DFT results

| formula | space group | system | functional | remark | result |
|---|---|---|---|---|---|
| gas-phase protolysis Rh(acac)3 + HCl → Rh(acac)2Cl + Hacac | - | Hacac: acetylacetone (enol), acac: acetylacetonate | ωB97X-D3(BJ) | - | entropy of reaction at 298 K and 1 bar 58.9 J/(mol K); ΔZPE of reaction 9.1 kJ/mol |
| the gas-phase ligand exchange SiHCl3 + Zn(C2H5)2 → SiHCl2CH2CH3 + Zn(C2H5)Cl | - | - | transition-state theory with Eckart tunneling on ωB97M-V//ωB97X-D3(BJ) | not checked against measurements | log10 of the ratio of reaction rate to collision rate at 100 °C in the high-pressure limit -15.9; log10 of the ratio of reaction rate to collision rate at 200 °C in the high-pressure limit -13.9; log10 of the ratio of reaction rate to collision rate at 300 °C in the high-pressure limit -12.5; log10 of the ratio of reaction rate to collision rate at 400 °C in the high-pressure limit -11.6 |
| a-SiO2 with an OH site density of 4.1 sites/nm² | - | reaction Mo(CO)6 → Mo(CO)5* + CO at a full inhibitor layer of 1,2,4-triazole (bound by triazole + OH* → C2H2N3* + H2O; 3.4 per nm²), less one molecule per cell,, A = 1.45 nm², P = 10 Pa | transition-state theory on r2SCAN+rVV10 | not checked against measurements; one patch of a glass that a learned potential made; the slab has a lower form; with estimated vibrations | log₁₀ of the net reaction rate per surface site (s⁻¹) at 150 °C, side reactions ignored -14.1; log₁₀ of the net reaction rate per surface site (s⁻¹) at 250 °C, side reactions ignored -11.5; log₁₀ of the net reaction rate per surface site (s⁻¹) at 350 °C, side reactions ignored -9.7 |
| bare Si(100), with buckled dimers (p(2×2)) | - | intact adsorbed CO2, coverage 0.85 per nm² | r2SCAN on r2SCAN+rVV10 geometries | - | ΔVL on adsorption with respect to the adsorbate-free substrate 0.64 eV |
| amorphous In-Ga-Zn oxide (In:Ga:Zn = 1:3:2) | - | Zn atom (bonded to 4 O; 3.87 Å from the defect) at an O vacancy holding one H (charge +1; as H on metal; the missing O was bonded to 2 Ga and 1 Zn; nearest metals Ga at 1.9 Å, Zn at 1.9 Å, Ga at 2.4 Å, Ga at 3.7 Å and Zn at 3.9 Å) | LAK on r2SCAN geometries | such values missed their lab check; a learned potential made the glass | ⁶⁷Zn NQCC (C_Q) 25.3 MHz |
| Si27C18O45H54 model of organosilicate glass (SiCOH) with a methyl-to-silicon ratio of 2:3 | - | one NH3 molecule, solute at rest in its lowest-energy site in one amorphous cell, centred 1.19 Å from the nearest atom of the solute-free host, minimum solute–host separation r(H–H) = 2.44 Å | r2SCAN+rVV10 | the glass is a bond-switching model | highest harmonic normal-mode frequency of the gas species with the glass network fixed 3550 cm⁻¹; 2nd highest harmonic frequency of the guest (host atoms fixed) 3550 cm⁻¹; 3rd highest guest harmonic frequency in the frozen-host approximation 3430 cm⁻¹; 4th highest harmonic vibrational wavenumber of the guest in the rigid glass 1640 cm⁻¹; 5th highest harmonic vibrational wavenumber of the guest in the rigid glass 1640 cm⁻¹; 6th highest harmonic vibrational wavenumber of the guest in the rigid glass 1060 cm⁻¹ |
| tetragonal-phase (P4mm) BaTiO3(001) with SrO-terminated SrRuO3(001) top and bottom contacts shorted together | - | 17 cation planes thick, ending in TiO2, cubic perovskite SrRuO3 strained to fit the film, abrupt single-domain model, with Zr in place of all the outermost cations at its top interface, polarized toward the top interface, planes counted from the interface that the polarization points away from | r2SCAN+rVV10 | not checked against measurements | LDOS at E_F (cation plane 13) 3.4e-05 per eV per cation; LDOS at E_F (cation plane 14) 6.6e-06 per eV per cation; LDOS at E_F (cation plane 15) 0.00064 per eV per cation; LDOS at E_F (cation plane 16) 0.00055 per eV per cation; LDOS at E_F (cation plane 17) 0.014 per eV per cation |
| monoclinic HfO2 | P21/c | aluminum on the hafnium site (Al_Hf), charge +1, spin 1, about C1 symmetry, nucleus: Hf with 7 O at 2.01 to 2.29 Å, 4.08 Å from the atom with the most spin | HSE | a lower, rearranged state exists | Voronoi atomic spin population ρ -0.013 electrons; l = 0 projected spin population in the atom's PAW sphere -0.001 electrons; integrated p spin density inside the atomic PAW sphere -0.001 electrons; atomic d spin population ρ_d (PAW sphere) -0.012 electrons |